HSE06 gives Au_Mg in MgZn₃Se₄ (P4̄3m) (ordered alloy) a FWHM at 300 K of the luminescence from electron capture by a centre of charge 0 of 0.29 eV. DD-RSH-CAM gives Ag_B in Al₇BN₈ (Cm) (ordered alloy) a FWHM at 300 K of the luminescence from electron capture by a centre of charge -1 of 0.56 eV. HSE06 predicts that Coᵢ in 2H-MoSe₂ (P6₃/mmc) (remark: a lower state may be missing; a charge may not be stable; this method missed its lab check on levels) has a FWHM at 300 K of the luminescence from hole capture by a centre of charge 0 of 0.18 eV. HSE06 gives Ta_Zn in MgZn₇Se₈ (F4̄3m) (ordered alloy, Wyckoff position 4b, coordinated by 4 Se at an average distance of 2.47 Å) a FWHM at 300 K of the luminescence from electron capture by a centre of charge +2 of 0.30 eV. DD-RSH-CAM predicts that Br on S's site in 3R-MoS2 (R3m) (on the 3a site with 3 Mo neighbours at a mean 2.40 Å) (remark: this method missed its lab check on levels) has a FWHM at 300 K of the luminescence from hole capture by a centre of charge 0 of 0.20 eV. DD-RSH-CAM gives Ce on B's site in BN (F-43m) (remark: not converged with the cell's size; not checked against measurements) a FWHM at 300 K of the luminescence from hole capture by a centre of charge 0 of 0.61 eV. HSE06 gives Mo_Al in Al₈SbAs₇ (F4̄3m) (ordered alloy, 16e site, 3 As + 1 Sb neighbours at a mean 2.49 Å) a FWHM at 300 K of the luminescence from hole capture by a centre of charge 0 of 0.26 eV. DD-RSH-CAM predicts that Hf_Cd in Mg₃CdTe₄ (P4̄3m) (ordered alloy) has a FWHM at 300 K of the luminescence from electron capture by a centre of charge +2 of 0.28 eV. HSE06 predicts that interstitial Mn in alpha-Ga2O3 (R-3c) (remark: a lower state may be missing; this method missed its lab check on levels) has a FWHM at 300 K of the luminescence from hole capture by a centre of charge +2 of 0.83 eV.